First-principles data

Calculations on the strontium zirconium oxide SrZrO3 [Cmcm] with HSE06 yield a minimum vertical separation between the two lowest conduction bands near the CBM (HSE06, up to 5 eV) of 0.12 eV.
With HSE06, we obtain for Zn2PN3 [Cmc21] a minimum vertical separation between the two lowest conduction bands near the CBM (HSE06, up to 5 eV) of 1.89 eV.
Calculations on SrSiO3 [Pm-3m] with HSE06 yield a minimum vertical separation between the two lowest conduction bands near the CBM (HSE06, up to 5 eV) of 2.67 eV.
Calculations on the strontium gallium oxide Sr4Ga6O13 [Iba2] with HSE06 yield a minimum vertical separation between the two lowest conduction bands near the CBM (HSE06, up to 5 eV) of 1.82 eV.
Calculations on the zinc scandium gallium oxide Zn3ScGaO6 [R3m] with HSE06 yield a minimum vertical separation between the two lowest conduction bands near the CBM (HSE06, up to 5 eV) of 1.31 eV.
Calculations on BaSi2O5 [Cmce] with HSE06 yield a minimum vertical separation between the two lowest conduction bands near the CBM (HSE06, up to 5 eV) of 0.50 eV.
With HSE06, we obtain for Mg2Ge3O8 [P63mc] a minimum vertical separation between the two lowest conduction bands near the CBM (HSE06, up to 5 eV) of 1.47 eV.
Calculations on the barium zinc oxide BaZn2O3 [Immm] with HSE06 yield a minimum vertical separation between the two lowest conduction bands near the CBM (HSE06, up to 5 eV) of 2.08 eV.